DFT results

When NaBa2TcH6 in Fm-3m is calculated with DFT-r2SCAN, the average volume of sodium atoms by Bader partitioning is 8.9 Å³, the average volume of barium atoms by Bader partitioning is 26.0 Å³, the average volume of technetium atoms by Bader partitioning is 18.6 Å³ and the average volume of hydrogen atoms by Bader partitioning is 9.4 Å³.

When Ga2AlTe3 in C2/m is calculated with r2SCAN+rVV10, the average volume of gallium atoms by Bader partitioning is 21.2 Å³, the average volume of aluminum atoms by Bader partitioning is 9.3 Å³ and the average volume of tellurium atoms by Bader partitioning is 44.5 Å³.

When Ag6Au3Sn in P21/m is calculated with DFT-r2SCAN, the average volume of silver atoms by Bader partitioning is 16.8 Å³, the average volume of gold atoms by Bader partitioning is 19.5 Å³ and the average volume of tin atoms by Bader partitioning is 20.7 Å³.

We ran r2SCAN+rVV10 on Li3AgBr4 in Pmn21 and found that its average volume of lithium atoms by Bader partitioning is 3.8 Å³, its average volume of silver atoms by Bader partitioning is 24.5 Å³ and its average volume of bromine atoms by Bader partitioning is 42.0 Å³.

When Mo3O4(PO4)3 in P-1 is calculated with r2SCAN+U, the average volume of molybdenum atoms by Bader partitioning is 9.5 Å³, the average volume of phosphorus atoms by Bader partitioning is 2.7 Å³ and the average volume of oxygen atoms by Bader partitioning is 15.8 Å³.

We ran DFT-r2SCAN on MgZr2Ir2 in P4/mbm and found that its average volume of magnesium atoms by Bader partitioning is 8.3 Å³, its average volume of zirconium atoms by Bader partitioning is 13.7 Å³ and its average volume of iridium atoms by Bader partitioning is 29.6 Å³.

We ran DFT-r2SCAN on Fr3PdF7 in P4/mbm and found that its average volume of francium atoms by Bader partitioning is 38.8 Å³, its average volume of palladium atoms by Bader partitioning is 10.3 Å³ and its average volume of fluorine atoms by Bader partitioning is 15.7 Å³.

When TlVI3 in C2/c is calculated with r2SCAN+U+rVV10, the average volume of thallium atoms by Bader partitioning is 33.7 Å³, the average volume of vanadium atoms by Bader partitioning is 13.1 Å³ and the average volume of iodine atoms by Bader partitioning is 43.5 Å³.

We ran DFT-r2SCAN on Ba6IrAu2 in Pnnm and found that its average volume of barium atoms by Bader partitioning is 45.0 Å³, its average volume of iridium atoms by Bader partitioning is 46.1 Å³ and its average volume of gold atoms by Bader partitioning is 52.7 Å³.

When ZnNi9O10 in P-1 is calculated with r2SCAN+U, the average volume of zinc atoms by Bader partitioning is 8.1 Å³, the average volume of nickel atoms by Bader partitioning is 8.4 Å³ and the average volume of oxygen atoms by Bader partitioning is 10.1 Å³.

When BaSr4Al5Sn in P-6m2 is calculated with DFT-r2SCAN, the average volume of barium atoms by Bader partitioning is 30.2 Å³, the average volume of strontium atoms by Bader partitioning is 22.7 Å³, the average volume of aluminum atoms by Bader partitioning is 29.3 Å³ and the average volume of tin atoms by Bader partitioning is 60.5 Å³.

We ran DFT-r2SCAN on AcMgHgH in P4/nmm and found that its average volume of actinium atoms by Bader partitioning is 26.7 Å³, its average volume of magnesium atoms by Bader partitioning is 9.5 Å³, its average volume of mercury atoms by Bader partitioning is 44.3 Å³ and its average volume of hydrogen atoms by Bader partitioning is 10.0 Å³.

When TlSnS3 in P-1 is calculated with r2SCAN+rVV10, the average volume of thallium atoms by Bader partitioning is 30.5 Å³, the average volume of tin atoms by Bader partitioning is 16.2 Å³ and the average volume of sulfur atoms by Bader partitioning is 27.7 Å³.

When RbBiClF3 in C2/m is calculated with DFT-r2SCAN, the average volume of rubidium atoms by Bader partitioning is 26.7 Å³, the average volume of bismuth atoms by Bader partitioning is 19.8 Å³, the average volume of chlorine atoms by Bader partitioning is 35.8 Å³ and the average volume of fluorine atoms by Bader partitioning is 16.5 Å³.

We ran r2SCAN+rVV10 on PtAsSe4 in C2/m and found that its average volume of platinum atoms by Bader partitioning is 17.4 Å³, its average volume of arsenic atoms by Bader partitioning is 15.8 Å³ and its average volume of selenium atoms by Bader partitioning is 25.0 Å³.

When LiAg2F4 in Fddd is calculated with DFT-r2SCAN, the average volume of lithium atoms by Bader partitioning is 2.9 Å³, the average volume of silver atoms by Bader partitioning is 17.2 Å³ and the average volume of fluorine atoms by Bader partitioning is 14.0 Å³.

We ran r2SCAN+rVV10 on K4PbCl6 in R-3c and found that its average volume of potassium atoms by Bader partitioning is 21.6 Å³, its average volume of lead atoms by Bader partitioning is 22.5 Å³ and its average volume of chlorine atoms by Bader partitioning is 35.3 Å³.

We ran DFT-r2SCAN on MgTiPtCu in F-43m and found that its average volume of magnesium atoms by Bader partitioning is 5.2 Å³, its average volume of titanium atoms by Bader partitioning is 10.2 Å³, its average volume of platinum atoms by Bader partitioning is 27.7 Å³ and its average volume of copper atoms by Bader partitioning is 17.0 Å³.

We ran r2SCAN+rVV10 on C6H10O3N2·H2O in P1 and found that its average volume of carbon atoms by Bader partitioning is 6.7 Å³, its average volume of hydrogen atoms by Bader partitioning is 4.4 Å³, its average volume of oxygen atoms by Bader partitioning is 16.8 Å³ and its average volume of nitrogen atoms by Bader partitioning is 13.1 Å³.

We ran r2SCAN+rVV10 on Na2Ni(CN)4·3H2O in P-1 and found that its average volume of sodium atoms by Bader partitioning is 8.5 Å³, its average volume of nickel atoms by Bader partitioning is 12.4 Å³, its average volume of carbon atoms by Bader partitioning is 11.1 Å³, its average volume of oxygen atoms by Bader partitioning is 19.7 Å³, its average volume of nitrogen atoms by Bader partitioning is 20.8 Å³ and its average volume of hydrogen atoms by Bader partitioning is 2.3 Å³.

We ran DFT-r2SCAN on HfTaFe4 in F-43m and found that its average volume of hafnium atoms by Bader partitioning is 13.4 Å³, its average volume of tantalum atoms by Bader partitioning is 16.4 Å³ and its average volume of iron atoms by Bader partitioning is 13.4 Å³.

We ran DFT-r2SCAN on Cu4In3Sn in Pmm2 and found that its average volume of copper atoms by Bader partitioning is 15.0 Å³, its average volume of indium atoms by Bader partitioning is 19.9 Å³ and its average volume of tin atoms by Bader partitioning is 21.6 Å³.

We ran r2SCAN+U on CeInSn2Br8 in P2/m and found that its average volume of cerium atoms by Bader partitioning is 21.4 Å³, its average volume of indium atoms by Bader partitioning is 30.9 Å³, its average volume of tin atoms by Bader partitioning is 24.8 Å³ and its average volume of bromine atoms by Bader partitioning is 41.9 Å³.

We ran DFT-r2SCAN on Hf2ZrFeIr2Al3 in Cm and found that its average volume of hafnium atoms by Bader partitioning is 13.5 Å³, its average volume of zirconium atoms by Bader partitioning is 13.5 Å³, its average volume of iron atoms by Bader partitioning is 24.8 Å³, its average volume of iridium atoms by Bader partitioning is 28.3 Å³ and its average volume of aluminum atoms by Bader partitioning is 9.5 Å³.

When BaHf2CuP4 in Cmcm is calculated with DFT-r2SCAN, the average volume of barium atoms by Bader partitioning is 24.7 Å³, the average volume of hafnium atoms by Bader partitioning is 13.6 Å³, the average volume of copper atoms by Bader partitioning is 12.5 Å³ and the average volume of phosphorus atoms by Bader partitioning is 25.6 Å³.

When ordered Cs0.5Rb0.5K2Bi in P-6m2 is calculated with r2SCAN+rVV10, the average volume of cesium atoms by Bader partitioning is 47.1 Å³, the average volume of rubidium atoms by Bader partitioning is 37.4 Å³, the average volume of potassium atoms by Bader partitioning is 29.3 Å³ and the average volume of bismuth atoms by Bader partitioning is 88.7 Å³.

We ran DFT-r2SCAN on Ti2TaNb8 in C2/m and found that its average volume of titanium atoms by Bader partitioning is 12.3 Å³, its average volume of tantalum atoms by Bader partitioning is 19.8 Å³ and its average volume of niobium atoms by Bader partitioning is 19.0 Å³.

We ran DFT-r2SCAN on Rh2Zn2B in P4/mbm and found that its average volume of rhodium atoms by Bader partitioning is 15.9 Å³, its average volume of zinc atoms by Bader partitioning is 12.1 Å³ and its average volume of boron atoms by Bader partitioning is 8.8 Å³.

We ran r2SCAN+rVV10 on PdZrTe3 in P21/m and found that its average volume of palladium atoms by Bader partitioning is 19.7 Å³, its average volume of zirconium atoms by Bader partitioning is 14.8 Å³ and its average volume of tellurium atoms by Bader partitioning is 34.2 Å³.

We ran DFT-r2SCAN on Zr6CrSi2 in P-62m and found that its average volume of zirconium atoms by Bader partitioning is 17.5 Å³, its average volume of chromium atoms by Bader partitioning is 22.7 Å³ and its average volume of silicon atoms by Bader partitioning is 25.9 Å³.

We ran DFT-r2SCAN on Mo2Rh2Pt in C2/c and found that its average volume of molybdenum atoms by Bader partitioning is 13.1 Å³, its average volume of rhodium atoms by Bader partitioning is 14.9 Å³ and its average volume of platinum atoms by Bader partitioning is 17.2 Å³.

When CeNdH2Br4 in P-6m2 is calculated with r2SCAN+rVV10, the average volume of cerium atoms by Bader partitioning is 19.1 Å³, the average volume of neodymium atoms by Bader partitioning is 18.2 Å³, the average volume of hydrogen atoms by Bader partitioning is 8.1 Å³ and the average volume of bromine atoms by Bader partitioning is 35.1 Å³.